First-principles data

Formula  Space group  Functional  Remark  Maximum magnetic moment on an individual atom [μ_B]  μ_0M_s [T]  Magnitude of the spin polarization at the Fermi level [%]  E(lowest non-FM order) − E(FM) [meV per magnetic atom]  lab value
Ca2RhO4  Cmce  r²SCAN  the magnetic order is undecided  0.52  0.13  100  1  -
Cr23C6-type Fe23B6  Fm-3m  r²SCAN  -  3.08  2.21  40  51  saturation magnetisation = 1.7 T (298 K)